Computed values

Pt_{Ga} in wurtzite GaN (P6₃mc) (charge +2, spin 1/2, about Cs symmetry, nucleus: Ga with 4 N at 1.92 to 2.01 Å, 3.21 Å from the atom with the most spin, mean of 4 alike) was studied in r²SCAN on HSE06 geometries (remark: the isotropic part lacks core polarization; in a test radical the isotropic part was over 25% off the all-electron value), where its ⁶⁹Ga isotropic hyperfine coupling equals -18.2 MHz and its axial hyperfine coupling constant b of ⁶⁹Ga (with A∥ = a + 2b) equals -0.98 MHz.
A nearest-neighbor Al_{Si}–Ga_{Si} pair in α-quartz SiO₂ (P3₂21) (charge -1, spin 1/2, about C1 symmetry, nucleus: Ga with 4 O at 1.78 to 1.90 Å, part of the defect, 1.9 Å from the atom with the most spin) was studied in PBEsol on HSE06 geometries (remark: the isotropic part lacks core polarization), where its ⁶⁹Ga isotropic hyperfine coupling equals -78.2 MHz and its axial hyperfine coupling constant b of ⁶⁹Ga (with A∥ = a + 2b) equals 1.85 MHz.
A nearest-neighbor B_{Ga}–O_{As} pair in zinc-blende GaAs (F-43m) (charge 0, spin 1/2, about C3v symmetry, nucleus: Ga with 4 As at 2.44 to 2.49 Å, 3.9 Å from the atom with the most spin, mean of 6 alike) was studied in PBEsol on HSE06 geometries (remark: this charge is never the stable one; the isotropic part lacks core polarization), where its ⁶⁹Ga isotropic hyperfine coupling equals 45.1 MHz and its axial hyperfine coupling constant b of ⁶⁹Ga (with A∥ = a + 2b) equals 1.20 MHz.
Within DD-PBE0 on HSE06 geometries, a nearest-neighbor Ca_{Ga}–Zr_{Ga} pair in beta-Ga₂O₃ (charge +1, spin 1/2, on the Ga site with 6 O at a mean 2.00 Å and the Ga site with 6 O at a mean 2.00 Å, about C1 symmetry, nucleus: Ga with 6 O at 1.93 to 2.07 Å, 2.07 Å from the atom with the most spin) (remark: the isotropic part lacks core polarization) is found to have a ⁶⁹Ga isotropic hyperfine coupling of -43.3 MHz and an axial hyperfine coupling constant b of ⁶⁹Ga (with A∥ = a + 2b) of -0.60 MHz.
A nearest-neighbor Va_{P}–Hᵢ pair in zinc-blende GaP (F-43m) (charge +1, spin 1/2, about Cs symmetry, nucleus: Ga with 4 P at 2.36 to 2.38 Å, 3.87 Å from the atom with the most spin, mean of 2 alike) was studied in DD-PBE0 on HSE06 geometries (remark: this charge is never the stable one; the isotropic part lacks core polarization), where its ⁶⁹Ga isotropic hyperfine coupling equals 69.9 MHz and its axial hyperfine coupling constant b of ⁶⁹Ga (with A∥ = a + 2b) equals 3.30 MHz.